{"compound": "beta-strontium carbodiimide", "method": "r2SCAN+rVV10", "ρ [g/cc]": 3.12, "signed distance to the hull of all other phases (positive above) [meV per atom]": -391, "cohesive energy of the solid [eV per atom]": 5.82}
{"compound": "ZnAl3GeN5", "space_group": "C222_1", "method": "a search for hops corrected in HSE06 (with a learned potential, which alone relaxed some or all structures)", "HSE06 migration barrier of interstitial Cu along the lowest-energy path [eV]": 1.38}
{"compound": "Te2Se", "space_group": "P6_3mc", "system": "H interstitial defect (H_i)", "method": "the study of a defect (r2SCAN+rVV10, against HSE06's band edges)", "defect formation energy at mid-gap under the most favorable growth conditions [eV]": 1.11}
{"compound": "Nb3Si2Se6F6", "space_group": "P321", "method": "optB86b-vdW", "ΔHf [eV per atom]": -1.80}
{"compound": "Ca5LaCoGe5", "space_group": "P2_1/m", "method": "r²SCAN", "maximum atomic magnetic moment μ_max [μB]": 1.47, "saturation magnetization [T]": 0.00, "absolute spin polarisation at the Fermi level [%]": 0.00, "energy advantage of parallel spin alignment over the best alternative arrangement [meV per magnetic atom]": -51}
{"compound": "NaYOs3Si3", "space_group": "P4/nmm", "method": "r²SCAN", "bulk elastic modulus [GPa]": 97}
{"compound": "RbScTe2O8(010) surface", "space_group": "P2/c", "method": "r2SCAN+rVV10", "semilocal IP [eV]": 6.78, "electron affinity Eea calculated with a semilocal XC functional [eV]": 4.62}
{"compound": "K2Cr2AsS3", "space_group": "R-3m", "method": "r²SCAN", "maximum atomic magnetic moment μ_max [μB]": 2.85, "saturation magnetization [T]": 0.35, "absolute spin polarisation at the Fermi level [%]": 99, "energy advantage of parallel spin alignment over the best alternative arrangement [meV per magnetic atom]": 8}
{"compound": "Rh (metallic rhodium)", "space_group": "Cm", "method": "r²SCAN", "net spin moment [μB/atom]": 0.00}
{"compound": "Ag8CuMg15Ga7TiS32", "space_group": "P1", "method": "r2SCANh", "ΔHf [eV per atom]": -1.16}
{"compound": "majindeite (Mg2Mo3O8)", "method": "HSE06", "theoretical direct gap Eg^dir [eV]": 2.98}
{"compound": "ZnAl8As6Se4", "space_group": "C222", "method": "r2SCAN+rVV10", "atomic volume [Å^3/atom]": 23.1}
{"compound": "NiPt3(001) surface", "space_group": "P-1", "system": "slab: large", "method": "r²SCAN", "r²SCAN ΔE_ads(H) [eV]": -0.36, "r²SCAN ΔE_ads(S) [eV]": -1.10, "r2SCAN adsorption energy of H relative to that of S [eV]": 0.74}
{"compound": "L10 PtCd(101) surface", "method": "PET-MAD, on structures that it relaxed and DFT didn't", "remark": "on (101), next to Pt", "MLIP energy of adjacent coadsorbed H2 fragments (MLIP-relaxed structures) [eV]": -0.85}
{"compound": "Co4Sc3Cr2V3O16", "space_group": "P2_1", "method": "r²SCAN", "G-modulus [GPa]": 68, "modulus of elasticity in tension [GPa]": 182}
{"compound": "Ni3Ga2GeSi3", "space_group": "P3m1", "method": "r²SCAN", "G-modulus [GPa]": 56, "modulus of elasticity in tension [GPa]": 149}
{"compound": "Cu2GeO3", "space_group": "Cc", "method": "DD-r2SCANH with spin-orbit coupling", "theoretical bandgap [eV]": 1.75}
{"compound": "Pt5AgP", "space_group": "P4/mmm", "method": "r²SCAN", "ρ [g/cc]": 17.04, "signed distance to the hull of all other phases (positive above) [meV per atom]": 22, "cohesive energy of the solid [eV per atom]": 5.17, "Fermi-level density of states [per eV per atom]": 0.72}
{"compound": "La3Au3Sb4", "space_group": "I-43d", "method": "r²SCAN", "atomic volume [Å^3/atom]": 26.6}
{"compound": "orthorhombic cadmium tin nitride(010) surface", "method": "r²SCAN", "remark": "may be polar", "surface formation energy [J/m²]": 1.06}
{"compound": "LaCdAsSe", "space_group": "P3m1", "method": "r2SCAN+rVV10", "net spin moment [μB/atom]": 0.00}
{"compound": "KNaTaNbO6", "space_group": "P42mc", "method": "HSE06", "theoretical bandgap [eV]": 3.29}
{"compound": "MgCdTe2", "space_group": "Pna2_1", "method": "r2SCAN+rVV10", "ΔHf [eV per atom]": -0.77}
{"compound": "SeS (selenium monosulfide)", "space_group": "P3_221", "method": "r²SCAN", "theoretical bandgap [eV]": 1.89}
{"compound": "Y7V8O24", "space_group": "P1", "method": "r²SCAN", "atomic volume [Å^3/atom]": 11.2}
{"compound": "In2TeSe", "space_group": "R3m", "method": "the study of doping limits (r2SCAN+rVV10, against HSE06's band edges)", "p-type doping limit above the VBM [eV]": -0.60}
{"compound": "Al10Si2O19", "space_group": "Pm", "method": "HSE06", "theoretical bandgap [eV]": 5.79}
{"compound": "Pt2Ti13N12", "space_group": "I4/mmm", "method": "r²SCAN", "theoretical bandgap [eV]": 0.00}
{"compound": "Ti21Mo7N30", "space_group": "P-31m", "system": "rich: N", "method": "r²SCAN", "surface energy γ of the lowest-energy face in its most stable termination at the nitrogen-rich limit [J/m²]": 1.52}
{"compound": "BaMn3(P2O7)2", "space_group": "P21/c", "system": "(111) surface", "method": "r2SCAN+U", "surface formation energy [J/m²]": 0.75}
{"compound": "LiLaPd6B(111) surface", "space_group": "F-43m", "method": "r²SCAN", "surface formation energy [J/m²]": 1.24}
{"compound": "KMnS2", "space_group": "C2/c", "method": "r²SCAN", "G-modulus [GPa]": 8, "modulus of elasticity in tension [GPa]": 20}